[r2SCAN+rVV10] CoRhZrTe6 (space group Cm): ρ = 7.26 g/cm^3, energy above the lowest-energy combination of other phases = 47 meV/atom, cohesive energy of the solid = 4.06 eV atom⁻¹, density of states at the Fermi level = 0.37 per eV per atom
[r2SCAN meta-GGA] HfTa2W4 (space group R-3m): ρ = 16.98 g/cm^3, energy above the lowest-energy combination of other phases = 71 meV/atom, cohesive energy of the solid = 7.80 eV atom⁻¹, density of states at the Fermi level = 0.53 per eV per atom
[a learned potential, on a structure that the potential relaxed and DFT didn't] LiPtPb (space group F-43m): MLIP-relaxed volume (no DFT relaxation) = 20.33 A^3/atom, E_f (MLIP energy and geometry, not DFT-relaxed) = -0.268 eV atom⁻¹, MLIP energy above competing phases (MLIP-relaxed structure, no DFT relaxation) = 107 meV/atom
[r2SCAN meta-GGA] nickel molybdenum nitride Ni3Mo8N12 (space group C2/m, #12): volume per atom = 10.0 A^3/atom
[r2SCAN meta-GGA] Ti-Mo-Co-Al compound Ti2MoCo4Al (space group P4/mmm, #123), (001) surface plane: surface energy γ = 2.47 J/m2
[r2SCAN meta-GGA] strontium ruthenium oxide SrRuO5 (space group P-1, #2): volume per atom = 15.6 A^3/atom
[r2SCAN+rVV10] Zn4PF5 (space group P1, #1): total magnetic moment per atom = 0.00 μB/atom
[r2SCAN+U] FrFe2Cl7 (space group Aea2): formation energy from the elements = -1.31 eV atom⁻¹
[the relaxation of a second structure type (r2SCAN+rVV10)] lithium hydride LiH (space group F-43m, #216): calculated KS band gap in the NaCl structure = 3.59 eV
[r2SCAN+DMFT at 600 K, paramagnetic] magnesium vanadium oxide Mg3VO4 (space group Pm-3m, #221), double counting: following, bands: r2scan, kelvin: 600: paramagnetic bandgap Eg calculated with DMFT = 3.5 eV, max. long-lived local moment mz (DMFT, PM phase) = 2.91 μ_B, largest equal-time local moment along one axis in DMFT = 2.99 μ_B
[r2SCAN+U] potassium manganese vanadium oxide K2MnV2O7 (space group P-42_1m, #113): volume per atom = 17.1 A^3/atom
[r2SCAN meta-GGA] La3Zr5Ta2 (space group P4/mmm): maximum local magnetic moment = 0.20 μ_B, μ0M = 0.00 T, modulus of the electron spin polarization P(EF) = 0.00 %, energy of the lowest non-ferromagnetic order relative to the ferromagnetic state = -16 meV per magnetic atom